| formula | symmetry | experiment | functional | result |
|---|---|---|---|---|
| RbPdI2Br6 | P1 | - | r2SCAN+rVV10 shifted to the HSE06 gap | n_∞ 2.65; ε_∞ 7.01; index of refraction at 589 nm 2.26; Δn(λ → ∞) 1.046; birefringence Δn at 589 nm 0.895; photon energy hν at the 1 per micron onset of direct absorption 1.27 eV |
| NaNdTe2 | R-3m | - | r2SCAN+rVV10 shifted to the HSE06 gap | n_∞ 2.64; ε_∞ 6.96; index of refraction at 589 nm 3.02; Δn(λ → ∞) 0.169; birefringence Δn at 589 nm 0.310; photon energy hν at the 1 per micron onset of direct absorption 2.74 eV |
| Sr2Ru3O8 | C2/m | - | r2SCAN shifted to the HSE06 gap | n_∞ 2.42; ε_∞ 5.83; index of refraction at 589 nm 3.01; Δn(λ → ∞) 0.523; birefringence Δn at 589 nm 1.411; photon energy hν at the 1 per micron onset of direct absorption 1.98 eV |
| Ba2PdH4 | Pnma | - | r2SCAN shifted to the HSE06 gap | n_∞ 2.48; ε_∞ 6.15; index of refraction at 589 nm 2.84; Δn(λ → ∞) 0.061; birefringence Δn at 589 nm 0.172; photon energy hν at the 1 per micron onset of direct absorption 2.46 eV |
| BaCa2Te3 | P-3m1 | - | r2SCAN+rVV10 shifted to the HSE06 gap | n_∞ 2.41; ε_∞ 5.80; index of refraction at 589 nm 2.60; Δn(λ → ∞) 0.017; birefringence Δn at 589 nm 0.030; photon energy hν at the 1 per micron onset of direct absorption 3.00 eV |
| Cu3In3O8 | P21/c | - | r2SCAN shifted to the HSE06 gap | n_∞ 2.48; ε_∞ 6.13; index of refraction at 589 nm 3.81; Δn(λ → ∞) 0.172; birefringence Δn at 589 nm 1.586; photon energy hν at the 1 per micron onset of direct absorption 2.04 eV |
| Be2V2O7 | C2/c | - | r2SCAN shifted to the HSE06 gap | n_∞ 2.03; ε_∞ 4.11; index of refraction at 589 nm 2.09; Δn(λ → ∞) 0.052; birefringence Δn at 589 nm 0.060; Abbe coefficient 21 |
| GdY3O6 | C2 | - | r2SCAN shifted to the HSE06 gap | n_∞ 1.90; ε_∞ 3.62; index of refraction at 589 nm 1.93; Δn(λ → ∞) 0.000; birefringence Δn at 589 nm 0.000; Abbe coefficient 44 |
| Tl4Pm3BiS8 | R-3m | - | r2SCAN+rVV10 shifted to the HSE06 gap | n_∞ 2.80; ε_∞ 7.82; index of refraction at 589 nm 3.11; Δn(λ → ∞) 0.028; birefringence Δn at 589 nm 0.030; photon energy hν at the 1 per micron onset of direct absorption 2.49 eV |
| La2MgN2I2 | I4/mmm | - | r2SCAN+rVV10 shifted to the HSE06 gap | n_∞ 2.40; ε_∞ 5.77; index of refraction at 589 nm 2.57; Δn(λ → ∞) 0.049; birefringence Δn at 589 nm 0.049; photon energy hν at the 1 per micron onset of direct absorption 2.25 eV |
| Mg2TaVO6 | R3 | - | r2SCAN+U shifted to the HSE06 gap | n_∞ 2.00; ε_∞ 3.99; index of refraction at 589 nm 2.04; Δn(λ → ∞) 0.020; birefringence Δn at 589 nm 0.020; Abbe coefficient 29 |
| K3TiS3 | C2/m | - | r2SCAN+rVV10 shifted to the HSE06 gap | n_∞ 2.02; ε_∞ 4.09; index of refraction at 589 nm 2.14; Δn(λ → ∞) 0.206; birefringence Δn at 589 nm 0.329; photon energy hν at the 1 per micron onset of direct absorption 1.77 eV |
| Co2(TeO3)Cl2 | P21/m | - | r2SCAN+U+rVV10 shifted to the HSE06 gap | n_∞ 2.00; ε_∞ 4.00; index of refraction at 589 nm 2.05; Δn(λ → ∞) 0.131; birefringence Δn at 589 nm 0.148; Abbe coefficient 27 |
| VOF3 | P41 | - | r2SCAN shifted to the HSE06 gap | n_∞ 1.78; ε_∞ 3.18; index of refraction at 589 nm 1.82; Δn(λ → ∞) 0.015; birefringence Δn at 589 nm 0.015; Abbe coefficient 32 |
| K5H3S5O14 | C2/m | - | r2SCAN shifted to the HSE06 gap | n_∞ 1.56; ε_∞ 2.44; index of refraction at 589 nm 1.58; Δn(λ → ∞) 0.047; birefringence Δn at 589 nm 0.060; Abbe coefficient 48 |
| N2H3I3 | P21/m | - | r2SCAN+rVV10 shifted to the HSE06 gap | n_∞ 2.43; ε_∞ 5.89; index of refraction at 589 nm 2.84; Δn(λ → ∞) 0.233; birefringence Δn at 589 nm 0.445; photon energy hν at the 1 per micron onset of direct absorption 1.74 eV |
| CsYS4 | P4/nbm | - | r2SCAN+rVV10 shifted to the HSE06 gap | n_∞ 2.31; ε_∞ 5.35; index of refraction at 589 nm 2.43; Δn(λ → ∞) 0.281; birefringence Δn at 589 nm 0.329; photon energy hν at the 1 per micron onset of direct absorption 3.22 eV |
| Cs2AgCmI6 | Fm-3m | - | r2SCAN+rVV10 shifted to the HSE06 gap | n_∞ 1.97; ε_∞ 3.88; index of refraction at 589 nm 2.04; Abbe coefficient 20; photon energy hν at the 1 per micron onset of direct absorption 3.88 eV; theoretical onset–gap separation (E_onset − E_gap) 0.60 eV |
| BaSrHfS4 | I4mm | - | r2SCAN+rVV10 shifted to the HSE06 gap | n_∞ 2.48; ε_∞ 6.14; index of refraction at 589 nm 2.70; Δn(λ → ∞) 0.031; birefringence Δn at 589 nm 0.041; photon energy hν at the 1 per micron onset of direct absorption 1.94 eV |
| C4H32Ca3O26P2 | P-1 | - | r2SCAN+rVV10 shifted to the HSE06 gap | n_∞ 1.54; ε_∞ 2.38; index of refraction at 589 nm 1.56; Δn(λ → ∞) 0.071; birefringence Δn at 589 nm 0.074; Abbe coefficient 71 |
| BaSb2Se4 | Cmcm | - | r2SCAN+rVV10 shifted to the HSE06 gap | n_∞ 4.17; ε_∞ 17.4; index of refraction at 589 nm 4.58; Δn(λ → ∞) 0.619; birefringence Δn at 589 nm 0.945; photon energy hν at the 1 per micron onset of direct absorption 0.65 eV |
| K2CdHfS4 | P2/m | - | r2SCAN shifted to the HSE06 gap | n_∞ 2.34; ε_∞ 5.47; index of refraction at 589 nm 2.55; Δn(λ → ∞) 0.209; birefringence Δn at 589 nm 0.416; photon energy hν at the 1 per micron onset of direct absorption 2.12 eV |
| YAgTe2 | P21/c | - | r2SCAN+rVV10 shifted to the HSE06 gap | n_∞ 3.08; ε_∞ 9.46; index of refraction at 589 nm 3.82; Δn(λ → ∞) 0.096; birefringence Δn at 589 nm 0.463; photon energy hν at the 1 per micron onset of direct absorption 1.36 eV |
| SbOBr (antimony oxybromide) | C2/m | - | r2SCAN+rVV10 shifted to the HSE06 gap | n_∞ 2.33; ε_∞ 5.45; index of refraction at 589 nm 2.50; Δn(λ → ∞) 0.527; birefringence Δn at 589 nm 0.725; photon energy hν at the 1 per micron onset of direct absorption 2.87 eV |
| KAuCl2 | R-3m | - | r2SCAN+rVV10 shifted to the HSE06 gap | n_∞ 1.84; ε_∞ 3.40; index of refraction at 589 nm 1.88; Δn(λ → ∞) 0.227; birefringence Δn at 589 nm 0.241; Abbe coefficient 35 |
| Sr4Tc3O10 | I4/mmm | - | r2SCAN shifted to the HSE06 gap | n_∞ 2.38; ε_∞ 5.64; index of refraction at 589 nm 2.55; Δn(λ → ∞) 0.080; birefringence Δn at 589 nm 0.131; Abbe coefficient 8.4 |
| Cs2IrAgH6 | P-3m1 | - | r2SCAN shifted to the HSE06 gap | n_∞ 1.88; ε_∞ 3.54; index of refraction at 589 nm 1.93; Δn(λ → ∞) 0.135; birefringence Δn at 589 nm 0.162; Abbe coefficient 24 |
| C24H40N2Si2 | P-1 | - | r2SCAN+rVV10 shifted to the HSE06 gap | n_∞ 1.68; ε_∞ 2.82; index of refraction at 589 nm 1.72; Δn(λ → ∞) 0.220; birefringence Δn at 589 nm 0.260; Abbe coefficient 25 |
| CsPuCl6 | C2/m | - | r2SCAN+rVV10 shifted to the HSE06 gap | n_∞ 1.87; ε_∞ 3.50; index of refraction at 589 nm 2.00; Δn(λ → ∞) 0.009; birefringence Δn at 589 nm 0.030; photon energy hν at the 1 per micron onset of direct absorption 2.37 eV |
| ThOs4P12 | Im-3 | - | r2SCAN shifted to the HSE06 gap | n_∞ 4.01; ε_∞ 16.1; index of refraction at 589 nm 5.14; photon energy hν at the 1 per micron onset of direct absorption 1.73 eV; theoretical onset–gap separation (E_onset − E_gap) 1.02 eV; photon energy hν at the 10 per micron onset of direct absorption 2.10 eV |
| ZnS (zinc sulphide) | P3m1 | ZnS (phase not stated): refractive index 2.26 (below the gap), electronic permittivity 5.2; ZnS (wurtzite, P63mc): size of the birefringence 0.02 | r2SCAN shifted to the HSE06 gap | n_∞ 2.28; ε_∞ 5.21; index of refraction at 589 nm 2.37; Δn(λ → ∞) 0.002; birefringence Δn at 589 nm 0.003; Abbe coefficient 20 |
| L21 Ru2TiGe | - | - | r2SCAN shifted to the HSE06 gap | n_∞ 4.90; ε_∞ 24.0; index of refraction at 589 nm 6.09; photon energy hν at the 1 per micron onset of direct absorption 0.92 eV; theoretical onset–gap separation (E_onset − E_gap) 0.22 eV; photon energy hν at the 10 per micron onset of direct absorption 1.86 eV |